Simulation summary

gas-phase reaction BCl2(NSi2H6) → BCl2 + NSi2H6, NSi2H6: disilylamido / a collision-limit estimate on PBE0-D3(BJ) (remark: not checked against measurements) / upper-bound log10 k(p→∞) at 200 °C, with k in s⁻¹ -40.3 / upper-bound log10 k(p→∞) at 300 °C, with k in s⁻¹ -29.8 / upper-bound log10 k(p→∞) at 400 °C, with k in s⁻¹ -22.4
interstitial H in amorphous In-Ga-O with an In/Ga atomic ratio of 1/5, charge -1, H coordinated by 2 In (1.75 Å, 2.04 Å), nearest-neighbour O of H at 2.18 Å / r2SCAN (remark: a learned potential made the glass; this method's wavenumbers just missed their lab check) / highest hydrogen mode frequency, harmonic 1814 cm^-1 / Bader charge of the hydrogen atom -0.44 e
pristine W(110), ordered monolayer of the thiol C10H5F17S (R-SH → RS* + ½ H2, R = 1H,1H,2H,2H-perfluorodecyl), coverage 2.36 molecules nm⁻², 1 per surface cell / rev-vdW-DF2 / count of tail torsion angles in the gauche state 0 per cell / average number of bonds to the surface 3 per molecule / average S–W bond length (molecule–surface) 2.47 angstrom
cubic dysprosium(III) oxide (Ia-3, no. 206), Mo replacing Dy (MoDy), substitutional site 8a, coordination number 6 with O ligands, mean bond length at the site 2.28 Å / HSE06 / free-to-bound emission linewidth at 300 K (electron capture in charge state +2) 0.70 eV